Y on Zr's site next to a vacancy of O in HfZrO4 (Pc) (polar orthorhombic phase, Hf and Zr in alternate (001) planes, charge +1, on the O site with 2 Zr at 2.04 to 2.16 Å and 1 Hf at 2.13 Å) was studied in DFT (r2SCAN) (remark: such values missed their lab check), where its initial-state O 1s BE shift vs. pristine bulk (one atom, 3.7 Å from defect center) equals 0.20 eV, its initial-state O 1s BE shift vs. pristine bulk (one atom, 4.6 Å from defect center) equals 0.28 eV, its initial-state O 1s BE shift vs. pristine bulk (one atom, 4.8 Å from defect center) equals 0.41 eV, its initial-state O 1s ΔBE referenced to the defect-free host (1 atom, distance to defect center 4.9 Å, algebraic minimum over 2 nonequivalent sites at that distance) equals 0.33 eV and its initial-state chemical shift of the oxygen 1s binding energy, referenced to the perfect lattice, for the atom with the higher value of 2 distinct kinds lying 4.9 Å from the centre of the defect equals 0.42 eV. Mo on Hf's site in monoclinic HfO2 (P21/c) (charge +2) was studied in DFT (r2SCAN) (remark: such values missed their lab check), where its initial-state O 1s BE shift vs. pristine bulk (one atom, 2.3 Å from defect center) equals 0.46 eV, its initial-state O 1s BE shift vs. pristine bulk (one atom, 3.6 Å from defect center) equals 0.33 eV and its initial-state O 1s BE shift vs. pristine bulk (one atom, 4.4 Å from defect center) equals 0.56 eV. O-site C adjacent to Al-site Ga (CO–GaAl) in sapphire (Al2O3) (charge state -2) was studied in DFT (r2SCAN) (remark: such values missed their lab check), where its initial-state O 1s BE shift vs. pristine bulk (one atom, 1.5 Å from defect center) equals -1.12 eV, its initial-state O 1s BE shift vs. pristine bulk (one atom, 2.1 Å from defect center) equals -0.80 eV, its initial-state O 1s BE shift vs. pristine bulk (one atom, 2.3 Å from defect center) equals -1.38 eV, its initial-state O 1s BE shift vs. pristine bulk (one atom, 2.7 Å from defect center) equals -0.41 eV, its initial-state O 1s BE shift vs. pristine bulk (one atom, 3.0 Å from defect center) equals -0.61 eV and its initial-state O 1s BE shift vs. pristine bulk (one atom, 3.1 Å from defect center) equals -1.94 eV. Interstitial H (H_i) in rhombohedral AlLaO3 (charge state -1) was studied in DFT (r2SCAN) (remark: such values missed their lab check), where its initial-state EB(defective) − EB(pristine) for O 1s, averaged over 4 atoms 2.1 Å from the defect center equals -0.23 eV, its initial-state EB(defective) − EB(pristine) for O 1s, averaged over 2 atoms 3.2 Å from the defect center equals -0.14 eV and its initial-state EB(defective) − EB(pristine) for O 1s, averaged over 3 atoms 3.3 Å from the defect center equals -0.11 eV. Within DFT (r2SCAN), interstitial O next to interstitial O in bixbyite In2O3 (Ia-3) (charge -2) (remark: such values missed their lab check) is found to have an initial-state O 1s BE shift vs. pristine bulk (one atom, 1.5 Å from defect center) of -0.85 eV, an initial-state O 1s BE shift vs. pristine bulk (one atom, 1.8 Å from defect center) of 0.97 eV, an initial-state O 1s BE shift vs. pristine bulk (one atom, 2.2 Å from defect center) of -1.06 eV, an initial-state O 1s ΔBE referenced to the defect-free host (1 atom, distance to defect center 2.4 Å, algebraic minimum over 2 nonequivalent sites at that distance) of -2.08 eV, an initial-state chemical shift of the oxygen 1s binding energy, referenced to the perfect lattice, for the atom with the higher value of 2 distinct kinds lying 2.4 Å from the centre of the defect of 0.54 eV and an initial-state O 1s BE shift vs. pristine bulk (one atom, 3.3 Å from defect center) of -1.24 eV. O-site S (SO) in alpha-quartz O2Si (charge state +2) was studied in DFT (r2SCAN) (remark: such values missed their lab check; metastable, as the same atoms form a lower defect), where its O 1s BE shift vs. the defect-free crystal in the initial-state approximation (single atom 3.3 Å from the defect centre, 3rd highest in value of 3 environments at this distance) equals 1.39 eV, its oxygen 1s initial-state chemical shift in binding energy, referenced to the perfect lattice, for the atom with the 2nd highest value among 3 distinct kinds lying 3.3 Å from the centre of the defect equals 1.56 eV, its initial-state O 1s core-level binding-energy shift relative to the perfect crystal (single atom 3.3 Å from the defect center, highest value among 3 inequivalent sites at that distance) equals 2.13 eV and its initial-state O 1s BE shift vs. pristine bulk (one atom, 3.4 Å from defect center) equals 2.07 eV. Cl on O's site next to a vacancy of O in monoclinic ZrO2 (P21/c) (charge +3, on the O site with 3 Zr at 2.05 to 2.16 Å) was studied in DFT (r2SCAN) (remark: such values missed their lab check), where its initial-state O 1s BE shift vs. pristine bulk (one atom, 4.2 Å from defect center) equals 0.74 eV and its initial-state O 1s BE shift vs. pristine bulk (one atom, 4.8 Å from defect center) equals 0.78 eV. Within DFT (r2SCAN), O-site N adjacent to an O vacancy defect (NO–VO) in cubic O3Y2 (charge state -1) (remark: such values missed their lab check) is found to have an initial-state O 1s BE shift vs. pristine bulk (one atom, 2.8 Å from defect center) of -0.28 eV, an initial-state O 1s ΔBE referenced to the defect-free host (1 atom, distance to defect center 2.9 Å, algebraic minimum over 2 nonequivalent sites at that distance) of -0.34 eV, an initial-state chemical shift of the oxygen 1s binding energy, referenced to the perfect lattice, for the atom with the higher value of 2 distinct kinds lying 2.9 Å from the centre of the defect of -0.25 eV, an initial-state O 1s BE shift vs. pristine bulk (one atom, 3.2 Å from defect center) of -0.33 eV, an initial-state O 1s BE shift vs. pristine bulk (one atom, 3.3 Å from defect center) of -0.25 eV and an initial-state O 1s BE shift vs. pristine bulk (one atom, 3.8 Å from defect center) of -0.35 eV. Hf on In's site next to a vacancy of Zn in InGaZnO4 (P2/m) (Ga and Zn ordered in rows, charge -1, on the In site with 6 O at 2.17 to 2.23 Å) was studied in DFT (r2SCAN) (remark: such values missed their lab check), where its initial-state O 1s core-level binding-energy shift relative to the perfect crystal (single atom 3.1 Å from the defect center, highest value among 3 inequivalent sites at that distance) equals -0.48 eV, its initial-state O 1s BE shift vs. pristine bulk (one atom, 3.2 Å from defect center) equals -0.50 eV, its initial-state O 1s BE shift vs. pristine bulk (one atom, 3.7 Å from defect center) equals -0.67 eV, its initial-state O 1s BE shift vs. pristine bulk (one atom, 3.8 Å from defect center) equals -0.33 eV and its initial-state O 1s BE shift vs. pristine bulk (one atom, 4.9 Å from defect center) equals -0.57 eV. Zn-site Mg adjacent to Zn-site Na (MgZn–NaZn) in wurtzite OZn (charge state -1) was studied in DFT (r2SCAN) (remark: such values missed their lab check), where its initial-state O 1s BE shift vs. pristine bulk (one atom, 1.3 Å from defect center) equals -1.56 eV, its initial-state O 1s BE shift vs. pristine bulk (one atom, 2.1 Å from defect center) equals -0.60 eV, its initial-state EB(defective) − EB(pristine) for O 1s, averaged over 2 atoms 2.7 Å from the defect center equals -1.22 eV, its initial-state EB(defective) − EB(pristine) for O 1s, averaged over 2 atoms 3.1 Å from the defect center equals -0.60 eV, its initial-state O 1s BE shift vs. pristine bulk (one atom, 3.6 Å from defect center) equals -1.15 eV and its initial-state O 1s BE shift vs. pristine bulk (one atom, 4.6 Å from defect center) equals -0.27 eV. Ga-site Bi (BiGa) in β-Ga2O3 (C2/m, monoclinic) (q = +2, 6-fold coordinated Ga site, host Ga–O bond lengths 1.94–2.07 Å) was studied in DFT (r2SCAN) (remark: such values missed their lab check), where its O 1s binding-energy shift from the defect-free crystal in the initial-state approximation (average of 3 atoms 2.1 Å from the defect center, 3rd highest shift of 3 distinct groups at that distance) equals 1.50 eV, its oxygen 1s initial-state chemical shift in binding energy, referenced to the perfect lattice, for the atom with the 2nd highest value among 3 distinct kinds lying 2.1 Å from the centre of the defect equals 1.61 eV, its average O 1s BE shift vs. the defect-free crystal in the initial-state approximation (2 atoms 2.1 Å from the defect centre, highest-valued of 3 groups at this distance) equals 1.79 eV, its initial-state O 1s BE shift vs. pristine bulk (one atom, 3.3 Å from defect center) equals 0.90 eV and its initial-state O 1s BE shift vs. pristine bulk (one atom, 3.4 Å from defect center) equals 0.78 eV. Within DFT (r2SCAN), Ti-site Al (AlTi) in anatase O2Ti (I41/amd, tetragonal) (charge state -1) (remark: such values missed their lab check) is found to have an initial-state EB(defective) − EB(pristine) for O 1s, averaged over 6 atoms 1.9 Å from the defect center of -0.36 eV and an initial-state O 1s BE shift vs. pristine bulk (one atom, 3.9 Å from defect center) of -0.07 eV.